| Compound | Symmetry | Case | Theory | Remark | Result |
|---|---|---|---|---|---|
| orthorhombic NiAl₃ | Pnma | - | rev-vdW-DF2 | - | heat of formation at 298 K from harmonic phonons -0.415 eV/atom |
| the aqueous cleavage of the Si-N bond of Si(OSi(OH)3)(OH)2-NHSiH3 (a cluster model of nitride with silica on it) by water | - | 3 further explicit waters, in pure water, associative path | ωB97M-V/C-PCM//B3LYP-D4 | this method missed its lab check | free energy of the pre-reaction complex with respect to the isolated reactants at 25 °C -1.0 kJ mol⁻¹; ΔG‡(TS1) vs. separated reactants (Si–O formation, 25 °C) 73.6 kJ mol⁻¹; Gibbs free energy at 25 °C of adduct intermediate Int1 referenced to the infinitely separated reactants 79.5 kJ mol⁻¹; ΔG(IM2) relative to isolated reactants (adduct, T = 25 °C) 18.3 kJ mol⁻¹; TS3 free energy vs. free reactants (Si-N bond rupture, 25 °C) 19.9 kJ mol⁻¹; relative Gibbs energy of the post-reaction complex (25 °C, separated reactants as zero) -26.7 kJ mol⁻¹ |
| cubic Mo₃Al | Pm3̄n | off-center H on the Mo site | r2SCAN | - | point-defect relaxation volume from a 216-site supercell calculation -2.5 Å3; minimum interatomic distance between the defect atom and Mo 1.89 Å; H defect-atom offset from the site center, Δr 1.42 Å; QTAIM charge of the H defect atom -0.45 e |
| oxygen vacancy near the interface of (0001)-oriented GaN with Al₂O₃ | - | 1.7 Å inside the a-Al₂O₃ layer, measured from interface 2 with the N-face (0001̄) of GaN, site bonded to 3 Al atoms | TASK | one site in one model; a metastable level in HSE06; a lower structure may be missing; the same calculation in HSE06 missed its lab check | ε(+2/+1) − E_VBM, GaN 2.57 eV |
| 3-atom Au cluster on CH₃-terminated Si(111), with one CH₃ per top-layer Si atom | - | lowest-energy structure found, unreacted with the surface | r2SCAN+rVV10 | this method missed its lab check | E_f/atom, referenced to the bulk metal 2.15 eV; average energy per atom needed to remove all atoms of the cluster from the surface to vacuum as free atoms 1.66 eV |
| AlN (wurtzite), Sc content 50% of cation sites | - | (0001) thin film, in-plane biaxial strain -2%, one Al₂₄Sc₂₄N₄₈ quasirandom supercell, homogeneous ferroelectric switching along the path through the planar h-BN-like configuration | r2SCAN | the same calculation in r2SCAN+rVV10 missed its lab check; real films switch at far lower fields | ideal coercive field from the steepest point of the switching energy profile, forward 20.1 MV/cm; Ec (intrinsic, max. path slope, backward) 19.6 MV/cm |
| the gas-phase ligand exchange ScCl3 + SiH3N(CH3)2 → Sc(N(CH3)2)Cl2 + SiH3Cl | - | - | collision-limit rate theory on r2SCAN-D4//ωB97X-D3(BJ) | not checked against measurements; no saddle was found, and the real rate may be far lower; the pair may be trapped as a complex | base-10 logarithm of an upper limit to the limiting high-pressure rate constant k∞ in cm³ molecule⁻¹ s⁻¹ at 100 °C -14.9; base-10 logarithm of an upper limit to the limiting high-pressure rate constant k∞ in cm³ molecule⁻¹ s⁻¹ at 200 °C -13.9; base-10 logarithm of an upper limit to the limiting high-pressure rate constant k∞ in cm³ molecule⁻¹ s⁻¹ at 300 °C -13.1; base-10 logarithm of an upper limit to the limiting high-pressure rate constant k∞ in cm³ molecule⁻¹ s⁻¹ at 400 °C -12.6 |
| dissociative electron attachment to gas-phase HNC yielding NH⁻ + C | - | parent molecule: hydrogen isocyanide | CCSD(T)//ωB97X-D3(BJ) | not checked against measurements | thermochemical threshold at 0 K 8.67 eV |
| antipolar Pbca-HfO₂ with 3.12% of the host cations replaced by aluminum and 3.12% by niobium | - | unstressed, disorder represented by a single Hf₃₀AlNbO₆₄ quasirandom cell | HSE06 on r2SCAN+rVV10 geometries | not checked against measurements | relative energy with respect to the ferroelectric Pca2_1 phase -6.5 meV per formula unit |
| bare W(110) | - | ordered monolayer of the alcohol C8H18O (R-OH → RO* + ½ H2, R = octyl) | optB88-vdW on rev-vdW-DF2 geometries | this kind of calculation missed its lab check | SAM packing density with the lowest energy per adsorbate (3.54 vs 4.04 vs 4.72) 3.54 molecules/nm² |
| gaseous Si(CH2SiMe3)(OMe)3 | - | name: trimethoxy(trimethylsilylmethyl)silane | ωB97X-D3(BJ) | - | net atomic charge on the central Si from Hirshfeld population analysis 0.51 e; Hirshfeld charge on the trimethylsilylmethyl ligand -0.07 e; least positive Hirshfeld partial charge on a methoxide ligand -0.15 e; max q_Hirshfeld(OMe ligand) -0.14 e |
| pair of neutral Br and Os atoms in vacuum | - | for the lowest-energy unrestricted determinant found | scalar-relativistic r2SCAN | - | spin-squared expectation value ⟨S²⟩ at 0.35 Å 0.77; spin-squared expectation value ⟨S²⟩ at 0.4 Å 0.77; spin-squared expectation value ⟨S²⟩ at 0.45 Å 0.77; spin-squared expectation value ⟨S²⟩ at 0.5 Å 0.77; spin-squared expectation value ⟨S²⟩ at 0.6 Å 0.76; spin-squared expectation value ⟨S²⟩ at 0.7 Å 0.76 |
| bulk SiGe (F-43m) in which 3.12% of the germanium sites are occupied by gallium (impurity density 7.3×10²⁰ cm⁻³) | - | non-SOC calculation, ordered alloy host at its undoped r2SCAN lattice constants, periodic neutral impurity array | TASK on r2SCAN geometries | the same calculation in HSE06 missed its lab check | calculated ΔEg (undoped host, same hole density, jellium background) 0.018 eV; optical mass m_opt with the acceptors replaced by host atoms and jellium at the same hole count 0.294 mₑ; unscreened plasmon energy of the undoped host at matched hole density in a homogeneous neutralizing background 1.85 eV |
| Cu native-oxide surrogate, Cu₂O(100) with 5.6 bridging OH per square nanometer | - | reaction O-H* + Ru(EtCp)(dmpd) → O-Ru(EtCp)* + Hdmpd (Ru(EtCp)(dmpd) = (2,4-dimethylpentadienyl)(ethylcyclopentadienyl)ruthenium), supercell area 1.43 nm², p_gas = 10 Pa | transition-state theory on rev-vdW-DF2//r2SCAN+rVV10 | this method missed its lab check on sticking probabilities; crowded by its periodic images; the saddle may be that of another motion | log10(r_net / s⁻¹) per site at 150 °C, competing reactions neglected -6.4; log10(r_net / s⁻¹) per site at 250 °C, competing reactions neglected -5.5; log10(r_net / s⁻¹) per site at 350 °C, competing reactions neglected -4.9; log10(r_net / s⁻¹) per site at 450 °C, competing reactions neglected -4.5 |
| S substituting for Al at the metastable form of the coincidence interface of Al-terminated θ-CuAl2(001) with N-terminated WC-type TaN(0001) | - | solute coverage 1 atom per 1.08 nm², 3:15 coincidence cell, 15° rotation, TaN strained 0.1% and -3.7% | r2SCAN | this method missed its lab check; an idealized interface, with no sites tried inside the TaN; the clean interface may be only metastable; a lower structure may exist; the fracture surfaces are metastable; the conductor would break within itself first | Rice-Wang change in work of separation per solute atom, solute on the CuAl₂ fracture surface (negative if embrittling) -1.80 eV; change in interfacial work of separation ΔW_sep per area, solute on the CuAl₂ side after fracture -0.27 J/m² |
| gas-phase dissociative ionization e⁻ + Rh(allyl)2 → Rh(allyl)⁺ + allyl + 2 e⁻ | - | - | B2GP-PLYP-D3(BJ)//ωB97X-D3(BJ) | not checked against measurements | thermochemical threshold at 0 K 9.68 eV |
| amorphous InGaZnO₄ quenched at 270 K/ps | - | O atom (bonded to 2 In and 1 Ga; 2.74 Å from the defect) at an O vacancy holding one H (charge -1; as H on metal; the missing O was bonded to 2 In and 2 Ga; nearest metals Ga at 2.1 Å, In at 2.4 Å, Ga at 2.4 Å, In at 2.8 Å and In at 3.2 Å) | r2SCAN | such values missed their lab check; a learned potential made the glass; it may ionize in a larger cell; metals trap two of the electrons, and in HSE06 such forms are almost never as stable as charge +1; includes a lasting rearrangement of the glass | ¹⁷O QCC (C_Q) 4.86 MHz; asymmetry parameter η of the electric field gradient tensor 0.61 |
| amorphous In-Ga-Zn oxide (In:Ga:Zn = 10:1:1) | - | In atom (with a share of the trapped electrons; neighbours O at 2.16, 2.23, 2.33 and 2.55 Å; nearest metal In at 3.20 Å; 3.32 Å from the defect) at interstitial H (charge -1; as a hydroxyl; nearest metals In at 2.5 Å, In at 2.8 Å, In at 2.8 Å, Ga at 2.8 Å and Zn at 2.9 Å) | LAK ΔSCF on r2SCAN geometries | not checked against measurements; a learned potential made the glass; it may ionize in a larger cell; metals trap two of the electrons, and in HSE06 such forms are almost never as stable as charge +1; includes a lasting rearrangement of the glass; without the cell's charged background, about 0.2 eV higher per unit of positive charge | In 3d chemical shift in binding energy, referenced to the average of all In sites in the defect-free film -0.64 eV |
| the reaction NH3* + F* → NH2* + HF* on Al-terminated Al3Ta(110) | - | - | RPBE//rev-vdW-DF2 | a lower minimum lies just before the saddle | ETS − EIS, with the reactants adsorbed separately as the initial state 1.36 eV |
| a-InGaO (In:Ga = 2:1) | - | O atom (neighbours Ga at 2.00 Å (which has 5 O), In at 2.08 Å (6 O), Ga at 2.14 Å (6 O), In at 2.19 Å (6 O)), defect-free quenched configuration #2 | r2SCAN ΔSCF | not checked against measurements; a learned potential made the glass | O 1s chemical shift in binding energy, referenced to the average of all O sites in the defect-free film 0.30 eV |
| amorphous Al2O3 with 7.2 OH per nm² | - | reaction O-H* + MoCl5 → O-MoCl4* + HCl at a full inhibitor layer of aniline (bound by aniline + OH* → C6H6N* + H2O; 4.5 per nm²), less one molecule per cell,, 1.11 nm² cell | rev-vdW-DF2//r2SCAN+rVV10 | not checked against measurements; a surface atom is drawn up, over an unknown barrier; an unconfirmed saddle; one patch of a glass that a learned potential made; the slab has a lower form | ΔE‡ relative to the separated reactants 1.35 eV; activation barrier from the adsorbed state 1.97 eV; change in transition-state energy due to the inhibitor (inhibited − uninhibited, most favorable site on each) 2.36 eV |
| bond scission in a free SiH(OH) molecule to form SiH and OH | - | - | CCSD(T)//ωB97X-D3(BJ) | not checked against measurements | bond dissociation energy (BDE) at 0 K 5.13 eV |
| diamond-cubic Ge | Fd-3m | Bi on Ge's site next to a vacancy of Ge, net spin 1 μB at charge -2 and 0 μB at charge -3 | DD-r2SCAN | depends on the cell's size | total mass-weighted distortion ΔQ (-2/-3) 1.49 amu^½ Å; ΔR_max between charge states -2 and -3 0.06 Å |
| tetragonal YRu₂Si₂ | I4/mmm | - | LAK | not checked against measurements | ρλ along the a axis at constant λ 15.7 ×10⁻¹⁶ Ω m²; (ρ₀λ)_c, constant mean free path 9.88 ×10⁻¹⁶ Ω m²; product of bulk resistivity and electron mean free path, averaged over current directions, with constant mean free path 13.1 ×10⁻¹⁶ Ω m² |
| intermediate in the aqueous oxidation of the Si-H bond of Si(OH)-H on an edge of a ten-atom cage cut from silicon and capped with H, as on a (100) face (a cluster model of silicon) by HO2⁻ | - | 3 further explicit waters, etchant at 1 mol/L, multistep oxidation; at this point: adduct | B3LYP-D4/C-PCM | - | Si–H distance to the leaving group 1.557 Å |
| an isolated pair of neutral Ga and Os atoms | - | lowest electronic state found, relative to the separate atoms | scalar-relativistic CCSD(T) | not checked against measurements; lacks spin-orbit coupling, which matters here | interaction energy at a separation of 1 Å 175.1 eV; interaction energy at a separation of 1.1 Å 109.8 eV; interaction energy at a separation of 1.2 Å 69.53 eV; interaction energy at a separation of 1.5 Å 17.27 eV; interaction energy at a separation of 1.6 Å 10.16 eV; interaction energy at a separation of 1.8 Å 2.187 eV |
| gaseous Ti(OiPr)3 | - | name: triisopropoxotitanium | ωB97M-V without VV10//ωB97X-D3(BJ) | not checked against measurements | mean electronic polarisability at zero frequency 24.8 Å3 |
| the gas-phase dissociative ionization e⁻ + InMe2(OSiMe3) → InMe2⁺ + OSiMe3 + 2 e⁻ | - | - | r2SCAN-D4//ωB97X-D3(BJ) | not checked against measurements | thermochemical threshold at 0 K 9.88 eV |
| gaseous SiH(NH2)2⁻ | - | singlet, anion of: diamidohydridosilicon | ωB97X-D3(BJ) | - | Hirshfeld charge q(Si) -0.23 e; Hirshfeld partial charge on the terminal hydrogen bound to the central silicon -0.17 e; Hirshfeld q(NH2) per ligand -0.30 e |
| the gas-phase dissociative electron attachment e⁻ + FeF3 → FeF2⁻ + F | - | - | ωB97M-V//ωB97X-D3(BJ) | not checked against measurements; unsure, as CCSD(T) disagrees | thermochemical threshold at 0 K 1.87 eV |
| elementary step N₂H₄* → NH₂NH* + H* at the Hf/N-terminated (100) surface of HfN | - | - | r2SCAN+rVV10//rev-vdW-DF2 | the same calculation in rev-vdW-DF2 missed its lab check; the barrier may be too low, as DFT didn't follow the whole path | transition-state energy referenced to the vapour-phase reactant -0.95 eV |
| gas-phase dissociative electron attachment e⁻ + InMeBr2 → InMeBr⁻ + Br | - | - | B2GP-PLYP-D3(BJ)//ωB97X-D3(BJ) | not checked against measurements | thermochemical threshold at 0 K 1.25 eV |